compound; symmetry; system; theory; remark; result
amorphous indium gallium zinc oxide with an atomic ratio of In:Ga:Zn = 3:2:1; -; "O atom (bonded to 3 In and 1 Zn; 2.89 Å from the defect) at an O vacancy (charge 0; the missing O was bonded to 2 In, 1 Ga and 1 Zn; nearest metals Zn at 1.5 Å, Ga at 1.7 Å, In at 2.2 Å, In at 2.7 Å and In at 3.2 Å)"; HSE06 on r2SCAN geometries; "such values missed their lab check; a learned potential made the glass"; oxygen-17 quadrupolar coupling C_Q -2.04 MHz
amorphous indium gallium zinc oxide with an atomic ratio of In:Ga:Zn = 1:3:6; -; "O atom (bonded to 2 In and 2 Zn; 2.77 Å from the defect) at an O vacancy holding one H (charge -1; as H on metal; the missing O was bonded to 3 In and 1 Zn; nearest metals In at 2.1 Å, Zn at 2.3 Å, In at 2.4 Å, In at 2.4 Å and In at 3.1 Å)"; r²SCAN; "such values missed their lab check; a learned potential made the glass; it may ionize in a larger cell; metals trap two of the electrons, and in HSE06 such forms are almost never as stable as charge +1"; "oxygen-17 quadrupolar coupling C_Q 2.57 MHz; η (EFG) 0.76"
aqueous acid attack by H3O⁺ on cluster-modeled InN (InF2(H2O)-NHIn(OH)2(H2O)) with hydrolytic In-N bond rupture; -; 3 further explicit waters, etchant at 1 mol/L, hydrolysis; ωB97M-V/SMD//B3LYP-D4; "this method missed its lab check; includes the metal's uptake of water; the metal may hold too few waters; forms with a further bridge, which can be much lower, were left out"; "complexation free energy at 25 °C (reactant complex minus separated reactants) -82.7 kJ/mol; TS ΔG relative to infinitely separated reactants, In-N cleavage and H transfer, 25 °C -6.0 kJ/mol; relative free energy of the product complex (PC) at 25 °C, with the sum of the isolated reactants set to zero -81.2 kJ/mol"
cubic W (wolfram); Pm-3n; Zn impurity; optB86b-vdW on r2SCAN geometries; the same calculation in r2SCAN missed its lab check; Q_int (equilibrium, from the most stable site) 5.86 eV
dried amorphous SiO2, with strained, exposed Si and 1.4 free OH per nm²; -; "reaction O-H* + Si2Cl6 → O-Si(SiCl3)Cl2* + HCl (first ligand exchange; SiCl3 = trichlorosilyl), 1.45 nm² cell"; rev-vdW-DF2//r2SCAN+rVV10; "not checked against measurements; includes a rearrangement after desorption; one patch of a glass that a learned potential made"; ΔE_des (gaseous product) -0.27 eV
monoclinic (P21/c) ZrO2 with Sc on 12.5% of the cation sites and W on 6.25% of the cation sites; -; stress-free, one quasi-random Zr26Sc4W2O64 cell; r2SCAN+rVV10; -; "mean static dielectric constant at fixed strain 20.7; minimum principal static dielectric constant (clamped, constant strain) 16.6; ε2^S (static, ε1^S ≤ ε2^S ≤ ε3^S, principal values) 21.6; largest principal static dielectric constant at fixed strain 23.7"
GaN(10-10) surface with every topmost Ga capped by one NH2 and every topmost N by one H; -; "Ga atom (in C2H6Ga; bonded to 2 C, and to 2 N of the surface) of the adsorbed product of the step N-H* + GaMe3 → N-GaMe2* + CH4, coverage 1.01 per nm²"; PBEsol ΔSCF on r2SCAN+rVV10 geometries; "its lab check passed, but had no case like this; its calibration, in a metal, may not carry over; the product may have lower forms"; EB(Ga 2p3/2) (adsorbate-free surface E_vac = 0, calibrated to one experimental line) 1120.81 eV
zincblende gallium monophosphide; F-43m; Zn replacing Ga adjacent to a P vacancy, charge +1, spin 1/2, about C3v symmetry; HSE; this charge is never the stable one; "N↑ − N↓ summed over all Ga atoms 0.73 electrons; N↑ − N↓ summed over all P atoms 0.22 electrons; N↑ − N↓ summed over all Zn atoms 0.05 electrons"